Calculated properties

InAuZr (#216); DFT (r2SCAN) (remark: signs depend on the cell's orientation); Pockels coefficient (r41): 3.70 pm/V
stannite copper zinc silicon sulfide (#121); DFT (r2SCAN) (remark: signs depend on the cell's orientation); Pockels coefficient (r41): 0.83 pm/V; Pockels coefficient (r63): 0.36 pm/V
kurgantaite SrCaB5O9Cl·H2O; DFT (r2SCAN) (remark: signs depend on the cell's orientation); Pockels coefficient (r52): -0.26 pm/V; Pockels coefficient (r61): 0.23 pm/V; Pockels coefficient (r63): -0.16 pm/V; Pockels coefficient (r43): -0.09 pm/V; Pockels coefficient (r11): -0.06 pm/V; Pockels coefficient (r22): -0.04 pm/V
ZnGeTeO6 (P312); DFT (r2SCAN) (remark: signs depend on the cell's orientation); Pockels coefficient (r22): 0.56 pm/V; Pockels coefficient (r41): 0.21 pm/V
Nd2(C3H2O6)3·6H2O (#155); r²SCAN and r²SCAN+rVV10 (remark: signs depend on the cell's orientation); Pockels coefficient (r11): -1.15 pm/V; Pockels coefficient (r41): -0.33 pm/V
Ag2ZnSnS4 (I-4); DFT (r2SCAN) (remark: signs depend on the cell's orientation); Pockels coefficient (r41): -4.08 pm/V; Pockels coefficient (r63): -4.01 pm/V; Pockels coefficient (r13): -1.00 pm/V; Pockels coefficient (r51): -0.75 pm/V
ZnCd2Se3 (#44); r²SCAN and r²SCAN+rVV10 (remark: signs depend on the cell's orientation); Pockels coefficient (r42): 3.46 pm/V; Pockels coefficient (r23): 3.41 pm/V; Pockels coefficient (r51): -3.31 pm/V; Pockels coefficient (r13): -3.06 pm/V; Pockels coefficient (r33): 0.17 pm/V
Ga4CdAs4Se (#160); DFT (r2SCAN) (remark: signs depend on the cell's orientation); Pockels coefficient (r33): -3.42 pm/V; Pockels coefficient (r22): 2.43 pm/V; Pockels coefficient (r51): 2.02 pm/V; Pockels coefficient (r13): 1.93 pm/V
CdCuAgSiS4 (#82); DFT (r2SCAN) (remark: signs depend on the cell's orientation); Pockels coefficient (r41): -1.55 pm/V; Pockels coefficient (r63): -1.36 pm/V; Pockels coefficient (r13): -0.72 pm/V; Pockels coefficient (r51): -0.50 pm/V
CdS (cadmium sulfide) (#186); r²SCAN and r²SCAN+rVV10 (remark: signs depend on the cell's orientation); Pockels coefficient (r33): -3.28 pm/V; Pockels coefficient (r13): 1.71 pm/V; Pockels coefficient (r51): 1.67 pm/V
AlMgLiF6 (#150); DFT (r2SCAN) (remark: signs depend on the cell's orientation); Pockels coefficient (r41): -0.08 pm/V; Pockels coefficient (r11): 0.01 pm/V
BaGa2GeS6 (BGGS) (#1); DFT (r2SCAN) (remark: signs depend on the cell's orientation); Pockels coefficient (r11): 2.87 pm/V; Pockels coefficient (r33): 2.56 pm/V; Pockels coefficient (r22): 2.29 pm/V; Pockels coefficient (r43): -2.22 pm/V; Pockels coefficient (r21): -2.07 pm/V; Pockels coefficient (r12): 2.03 pm/V
AlZnON (#26); DFT (r2SCAN) (remark: signs depend on the cell's orientation); Pockels coefficient (r33): 2.19 pm/V; Pockels coefficient (r42): -0.89 pm/V; Pockels coefficient (r23): -0.84 pm/V; Pockels coefficient (r13): -0.37 pm/V; Pockels coefficient (r51): -0.06 pm/V
Al7GaN8 (#8); DFT (r2SCAN) (remark: signs depend on the cell's orientation); Pockels coefficient (r42): -0.09 pm/V; Pockels coefficient (r33): 0.07 pm/V; Pockels coefficient (r13): 0.00 pm/V; Pockels coefficient (r51): 0.00 pm/V
BiTa3P6O24 (#146); DFT (r2SCAN) (remark: signs depend on the cell's orientation); Pockels coefficient (r33): 0.79 pm/V; Pockels coefficient (r11): 0.41 pm/V; Pockels coefficient (r13): -0.37 pm/V; Pockels coefficient (r41): 0.18 pm/V; Pockels coefficient (r51): 0.12 pm/V; Pockels coefficient (r22): -0.04 pm/V
AsTeSe2 (#1); r²SCAN and r²SCAN+rVV10 (remark: signs depend on the cell's orientation); Pockels coefficient (r11): -6.84 pm/V; Pockels coefficient (r12): -3.79 pm/V; Pockels coefficient (r62): -3.39 pm/V; Pockels coefficient (r53): -3.33 pm/V; Pockels coefficient (r21): -2.40 pm/V; Pockels coefficient (r52): -2.19 pm/V
SnTaV3O12 (R3c); DFT (r2SCAN) (remark: signs depend on the cell's orientation); Pockels coefficient (r33): 8.01 pm/V; Pockels coefficient (r51): 4.63 pm/V; Pockels coefficient (r13): 4.22 pm/V; Pockels coefficient (r22): 0.78 pm/V
ScY2LaSe6 (#146); r²SCAN and r²SCAN+rVV10 (remark: signs depend on the cell's orientation); Pockels coefficient (r13): 1.25 pm/V; Pockels coefficient (r22): 1.12 pm/V; Pockels coefficient (r11): -1.04 pm/V; Pockels coefficient (r33): 0.62 pm/V; Pockels coefficient (r51): 0.51 pm/V; Pockels coefficient (r41): -0.04 pm/V
Al2InP3 (#9); DFT (r2SCAN) (remark: signs depend on the cell's orientation); Pockels coefficient (r23): 0.76 pm/V; Pockels coefficient (r13): 0.74 pm/V; Pockels coefficient (r53): -0.05 pm/V; Pockels coefficient (r31): 0.01 pm/V
InMgCuTe3 (#8); r²SCAN and r²SCAN+rVV10 (remark: signs depend on the cell's orientation); Pockels coefficient (r23): -5.84 pm/V; Pockels coefficient (r42): -5.67 pm/V; Pockels coefficient (r11): -4.69 pm/V; Pockels coefficient (r21): 4.63 pm/V; Pockels coefficient (r62): 4.57 pm/V; Pockels coefficient (r31): 3.82 pm/V
Cu3VTe2S2 (Cmm2); DFT (r2SCAN) (remark: signs depend on the cell's orientation); Pockels coefficient (r33): 1.37 pm/V; Pockels coefficient (r51): -1.23 pm/V; Pockels coefficient (r42): -0.27 pm/V; Pockels coefficient (r13): -0.13 pm/V; Pockels coefficient (r23): -0.04 pm/V
Ge2SeS (Pmc21); r²SCAN and r²SCAN+rVV10 (remark: signs depend on the cell's orientation); Pockels coefficient (r33): -7.62 pm/V; Pockels coefficient (r23): -1.17 pm/V; Pockels coefficient (r42): -0.88 pm/V; Pockels coefficient (r51): -0.62 pm/V; Pockels coefficient (r13): -0.15 pm/V
Ca2Ga2SiO6(OH)2 (I-42m); DFT (r2SCAN) (remark: signs depend on the cell's orientation); Pockels coefficient (r63): 1.12 pm/V; Pockels coefficient (r41): 0.80 pm/V